compound & symmetry & system & method & remark & formation energy [eV] \\
\hline
Co$_8$WTa$_3$ & P3m1 & neutral V$_{Ta}$ defect (next to 12 Co, 3 Ta and 1 W), 36-site supercell, all Δμ = 0 relative to the elemental phases & rev-vdW-DF2 & doubtful: it includes the strain energy of another functional's geometry & 2.85 \\
NbTaY$_2$Si$_2$ & P$\bar{4}$m2 & neutral V$_{Y}$ defect, 24-site supercell, all Δμ = 0 relative to the elemental phases & r²SCAN+SOC & doubtful: it includes the strain energy of another functional's geometry & 3.36 \\